| Formula | Case | Theory | r(Ga-Si), bond formed, in the product geometry [angstrom] | r(C-Si), bond formed, in the product geometry [angstrom] |
|---|---|---|---|---|
| otherwise H-covered Si(001) with a (2×1) reconstruction | reaction Ga(C2H5)3(g) → Ga(C2H5)2* + C2H5* (dissociative adsorption) at the two atoms of one dimer (bare Si and bare Si), slab model with a 2.36 nm² lateral cell | r2SCAN+rVV10 | 2.42 | 1.89 |